First-principles data

[LDA on r2SCAN+rVV10 geometries] P in place of N at the 180° domain wall on (10-10) in wurtzite GaN, the zigzag inversion boundary IDB*, charge 0, one defect per 99 Å² of wall, wall moving held flat (remark: not checked against measurements): activation energy for the domain wall to step through the defect (easier direction) = 3.541 eV, E_b (wall step through the defect, harder direction) = 3.596 eV, overall activation energy for the domain wall to cross the defect, easier direction = 3.708 eV, overall energy barrier for the domain wall to pass the defect, harder direction = 3.724 eV, E_b of the pristine domain wall (same wall area) = 3.459 eV
[r2SCAN ΔSCF] InGaZnO4 in the amorphous phase, O atom (neighbours Ga at 1.87 Å (which has 5 O), Zn at 1.91 Å (4 O), In at 2.10 Å (5 O); 2.56 Å from the defect) at interstitial H (charge -1; as H on metal; nearest metals Zn at 1.6 Å, In at 2.0 Å, Zn at 2.5 Å, Zn at 2.5 Å and Ga at 3.0 Å) (remark: not checked against measurements; a learned potential made the glass; usually not the lowest form at this charge; without the cell's charged background, about 0.2 eV higher per unit of positive charge): oxygen 1s core-level binding energy minus its mean value in the film without defects = -0.44 eV
[RPBE//r2SCAN+rVV10] clean (0001) face of beta-Si3N4, etch step CHF3(g) → CHF (on 1 N) + 2 F (each on 1 Si), with the surface's Si-N parted (CHF3 breaking its C-F bond), lateral cell size: 1.50 nm² (remark: not checked against measurements; the surface is metastable, as it has a lower form): reaction energy from separated reactants to product = -4.60 eV
[DD-PBE0 on HSE06 geometries] diamond cubic Si in Fd-3m, C on Si's site next to a vacancy of Si, charge -1, spin 1/2, about Cs symmetry, nucleus: Si with 4 Si at 2.36 Å, 5.91 Å from the atom with the most spin, mean of 2 alike: integrated spin magnetization in the atom's Voronoi volume = 0.016 electrons
[ωB97M-V//ωB97X-D3(BJ)] gas-phase dissociation GeMe3Et⁺ → GeMe3⁺ + C2H5 (remark: not checked against measurements): 0 K dissociation energy = 1.00 eV
[transition-state theory on optB88-vdW//r2SCAN+rVV10] bare tungsten(110), reaction Hf(NEtMe)4 → Hf(NEtMe)3* + NEtMe* (Hf(NEtMe)4 = tetrakis(ethylmethylamido)hafnium) at a full inhibitor layer of butanethiol (bound by BuSH → C4H9* + S* + ½ H2; 2.7 per nm²), in-plane cell area 1.48 nm², pressure of the gas 10 Pa (remark: not checked against measurements; its electronic state is in doubt; the inhibitors move aside, over an unknown barrier; the product can fall back, so it assumes a further step that takes 1 s; with estimated vibrations): log10(net TOF / s⁻¹) at 150 °C, without competing reactions = -24.7, log10(net TOF / s⁻¹) at 250 °C, without competing reactions = -23.9, log10(net TOF / s⁻¹) at 350 °C, without competing reactions = -23.3
[rev-vdW-DF2//r2SCAN+rVV10] (101)-oriented α-cristobalite SiO2 with 4.9 single surface silanol groups per square nanometer, etch step (*CH2)(*O)2SiF + HF(g) + HF(g) → (*CH2)(*O)SiF2 + *OH + HF(g) (HF breaking the Si-O back bond, with a second HF as the proton's relay; CH2 in place of one of the site's O neighbours), lateral cell size: 1.63 nm² (remark: not checked against measurements; a better way to the gas may need less): desorption energy of the gas-phase product = 0.51 eV
[r2SCAN+rVV10] isolated TiO2(112) slab of 6 cation layers cleaved from bulk anatase (I41/amd), 29 Å² surface cell, 3 HF added to each of the top and bottom faces (remark: not checked against measurements): layer-averaged cation Bader charge (cation layer 1 from the surface, mean of top and bottom) = 2.41 e, layer-averaged cation Bader charge (cation layer 2 from the surface, mean of top and bottom) = 2.36 e, layer-averaged cation Bader charge (cation layer 3 from the surface, mean of top and bottom) = 2.36 e
[DD-PBE0 on HSE06 geometries] alpha-aluminum(III) oxide, defect pair of a N-on-O substitution and a N-on-O substitution, charge +1, spin 1/2, about C1 symmetry, nucleus: N with 1 N at 1.42 Å and 3 Al at 1.86 to 2.01 Å, part of the defect, 1.42 Å from the atom with the most spin (remark: the sign means little, as η is near 1): e²Qq/h (¹⁴N) = -5.12 MHz
[scalar-relativistic r2SCAN] an isolated pair of neutral Cl and Sn atoms, lowest electronic state found, spin-unrestricted: spin-squared expectation value ⟨S²⟩ at 2 Å = 0.76, spin-squared expectation value ⟨S²⟩ at 2.2 Å = 0.76
[r2SCAN on r2SCAN+rVV10 geometries] clean (111) surface of copper, surface Cu atom (bonded to 9 Cu, and to Cl of the adsorbate; level with the adsorbate-free surface's top heavy atom; one of 3 alike) beside reacted SiMe2Cl2 (split into C2H6ClSi (on Cu) and Cl (on Cu)), adsorbed at an areal density of 1.14/nm² (remark: other products may be lower): atoms-in-molecules (AIM) charge on Cu in the ground state = 0.13 e, Bader charge on Cu in the core-hole state, including the charge of the hole = 0.64 e
[DFT (r2SCAN)] amorphous In-Ga-Zn oxide (In:Ga:Zn = 1:2:1), In atom (bonded to 6 O; 3.61 Å from the defect) at an O vacancy holding two H (charge +2; as one H on metal and a hydroxyl; the missing O was bonded to 1 Ga and 3 Zn; nearest metals Zn at 1.8 Å, Zn at 1.9 Å, Zn at 2.1 Å, Ga at 2.4 Å and In at 3.4 Å) (remark: such values missed their lab check, which had only other elements; a learned potential made the glass): C_Q (e²qQ/h) of ¹¹⁵In = -203 MHz, electric field gradient asymmetry parameter = 0.89
[r2SCAN+rVV10] wurtzite Ga0.75Sc0.25N with La on 2.08% of the cation sites, stress-free, one quasi-random Ga35Sc12LaN48 cell (remark: not checked against measurements): unit-cell parameter a = 3.282 Å, cell length c = 5.214 Å
[optB88-vdW//rev-vdW-DF2] Mo(CO)(NO)* fragmentation step giving Mo(NO)* + CO* on an Mo(321) slab (remark: the same calculation in rev-vdW-DF2 missed its lab check; a lower path, on which other bonds change too, may exist): activation energy (E_a) relative to the adsorbed reactant state = 0.79 eV
[rev-vdW-DF2] bare m-ZrO2(-111) surface, ordered monolayer of the thiol C10H5F17S (R-SH → RS* + H*, R = 1H,1H,2H,2H-perfluorodecyl, H* on a surface anion), packing density 2.25 molecules/nm², 1 per supercell (remark: this kind of calculation missed its lab check; such changes were mostly too negative): work function shift ΔΦ on coating (vacuum-level step, excluding band bending) = 0.56 eV
[ωB97M-V//ωB97X-D3(BJ)] gaseous HfCl3(OMe), name: trichloro(methoxo)hafnium: energy of the relaxed cation relative to the cation at the neutral geometry = -0.64 eV
[DFT (PBEsol)] single Mo adatom on Ti(0001) with both in-plane lattice constants reduced by 1.5% (remark: the same calculation in r2SCAN+rVV10 missed its lab check on metal adatoms; the program warned about an electronic state; functionals disagree on its spin): adsorption energy relative to the free atom (negative = bound) = -5.677 eV
[DFT (r2SCAN)] O vacancy near the interface of Hf0.5Zr0.5O2/SiO2 on Si(001), 0.8 Å into the amorphous SiO2 from interface 3, the second interface of SiO2 with Hf0.5Zr0.5O2, at a site bonded to 1 Hf + 1 Si + 1 Zr, Fermi level at the VBM of Si, against O2 molecules (remark: one site in one model; not checked against measurements): E^f (q = +1) = 6.47 eV
[DFT (r2SCAN)] amorphous phase of In-Ga-Zn-O with 2:3:1 cation stoichiometry, O atom (neighbours Ga at 1.87 Å (which has 4 O), In at 2.10 Å (4 O), In at 2.25 Å (6 O); 3.1 Å from the defect) at an O vacancy holding one H (charge 0; as H on metal; the missing O was bonded to 2 In, 1 Ga and 1 Zn; nearest metals In at 1.9 Å, In at 2.0 Å, In at 2.6 Å, In at 2.8 Å and Ga at 3.4 Å) (remark: a learned potential made the glass; this form is never the stable one in HSE06): atomic s spin population ρ_s in the PAW sphere = 0.008 electrons, α minus β p-electron population in the atom's PAW sphere = 0.084 electrons
[DFT (r2SCAN)] Si dangling bond bonded to three C atoms near the interface between nitrided SiO2 and the polar faces of 4H-SiC, 0.7 Å into the 4H-SiC from interface 1, the Si face, (0001), of 4H-SiC against nitrided SiO2, total charge 0, reaction: Si• + H2 → Si-H + H (remark: one path at one site in one model; the end was held apart, and is no minimum; the same calculation in HSE06 missed its lab check): energy difference between final and initial states, E_f − E_i = 0.60 eV
[r2SCAN ΔSCF on r2SCAN+rVV10 geometries] Ir(111) surface with a 1/4 ML (2×2) oxygen overlayer in fcc hollow sites, C atom (in C6H5CoO; bonded to H, 2 C and Co; one of 5 alike) of reacted CoCp(CO)2 (split into C6H5CoO (on Ir) and CO (on Ir)), adsorbed at an areal density of 0.98/nm² (remark: its lab check passed, but had no case like this; other products may be lower): binding energy of the C 1s photoemission line (zero at the Fermi level, calibrated using one measured line) = 284.24 eV
[HSE06 on r2SCAN geometries] In-Ga-O in the amorphous phase (In:Ga at. ratio 1:2), O atom (neighbours Ga at 1.95 Å (which has 5 O), In at 2.10 Å (6 O), In at 2.11 Å (6 O); 3.62 Å from the defect) at an O vacancy (charge 0; the missing O was bonded to 2 In and 1 Ga; nearest metals Ga at 1.6 Å, In at 1.9 Å, In at 2.4 Å, Ga at 3.0 Å and Ga at 3.4 Å) (remark: such values missed their lab check; a learned potential made the glass): oxygen-17 quadrupolar coupling C_Q = 5.44 MHz, electric field gradient asymmetry parameter = 0.33
[scalar-relativistic Hartree-Fock] single gas-phase pair of neutral Cd and Lu atoms, lowest electronic state found, relative to the separated-atom limit (remark: not checked against measurements): interaction potential at an internuclear distance of 1.5 Å = 33.26 eV, interaction potential at an internuclear distance of 1.6 Å = 23.28 eV, interaction potential at an internuclear distance of 1.8 Å = 11.95 eV, interaction potential at an internuclear distance of 2 Å = 6.437 eV, interaction potential at an internuclear distance of 2.2 Å = 3.598 eV, interaction potential at an internuclear distance of 2.4 Å = 1.876 eV
[HSE06 on r2SCAN geometries] H-terminated Si0.5Ge0.5(100)-(2×1) (one H per dimer atom) after addition of 1.6 HF per nm², recoil ejection of F from the surface, F atom 0.23 Å below the topmost atom, with 1 F-Si bond to the surface, recoil along the outward surface normal, 1.22 nm² cell, 0 K (remark: not checked against measurements): E_removal (neutral F to infinite separation, unrelaxed) = 6.16 eV
[PBEsol on r2SCAN+rVV10 geometries] isolated slab of 6 cation layers cleaved from bulk α-Ga2O3 (corundum, R-3c) along the (0001) plane, 1 adsorbed HF per face per 22 Å² surface unit cell, indices based on a 5.0 × 5.0 × 13.4 Å unit cell (remark: not checked against measurements; sensitive to the arrangement of H): magnitude of the vacuum-level offset between the two faces = 0.00 eV
[PBE0-D3(BJ)] gas-phase reaction Ga(dmp) → Ga + dmp, dmp: 3-dimethylaminopropyl: r(Ga-C), leaving ligand, reactant geometry = 2.073 Å, r(Ga-N), leaving ligand, reactant geometry = 2.368 Å, cumulative Wiberg-Mayer bond order of the leaving ligand to the remaining fragment = 1.20, q_Bader(leaving ligand) in the reactant = -0.47 e, electronic dissociation energy to frozen fragments = 337 kJ mol⁻¹
[DFT (r2SCAN)] Ni at the Mo(110)/TiN(111) coincidence interface with Ti-terminated TiN, area per solute 0.98 nm², supercell with 14:13 surface cells, rotation angle 0.8°, in-plane strains in TiN of 0.2% and -2.7% (remark: not checked against measurements; an idealized interface, with no sites tried inside the TiN): free-surface segregation energy in molybdenum, solute on the Mo fracture surface, referenced to a bulk substitutional site (negative if bound) = -0.86 eV
[PBE0-D3(BJ)//ωB97X-D3(BJ)] the gas-phase ion-pair formation e⁻ + RuHF → RuF⁺ + H⁻ + e⁻ (remark: not checked against measurements; a ground state's spin is unsure): thermochemical threshold at 0 K = 10.30 eV
[a collision-limit estimate on ωB97M(2)//PBE0-D3(BJ)] gas-phase reaction Si(OH)(OMe)3 → Si(OH)(OMe)2 + OMe (remark: not checked against measurements): log10 of the upper-bound first-order rate constant (s⁻¹) in the high-pressure limit at 200 °C = -37.8, log10 of the upper-bound first-order rate constant (s⁻¹) in the high-pressure limit at 300 °C = -27.8, log10 of the upper-bound first-order rate constant (s⁻¹) in the high-pressure limit at 400 °C = -20.7
[ωB97M-V//ωB97X-D3(BJ)] gas-phase dissociation GeCl2(NMe2)⁺ → GeCl2 + NMe2⁺ (remark: not checked against measurements; a ground state's spin is unsure; the ion is taken intact, though it has a lower isomer): 0 K dissociation energy = 2.60 eV
[B3LYP-D4/C-PCM with no outer waters] aqueous [Zn(CH2N5)(OH)(H2O)2], distorted tetrahedral, singlet, ligand bound by 1 ring N; ligand, in any protonation state: 5-aminotetrazolate: Zn–N(ring) distance = 1.992 Å, Zn–OH bond length = 1.884 Å, r_min(Zn–O_water) = 2.087 Å, longest Zn–water bond distance = 2.102 Å
[B2GP-PLYP-D3(BJ)//ωB97X-D3(BJ)] the gas-phase ion-pair formation e⁻ + ZrF4(thf) → ZrF4⁻ + THF⁺ + e⁻, thf: tetrahydrofuran (remark: not checked against measurements): thermochemical threshold at 0 K = 9.84 eV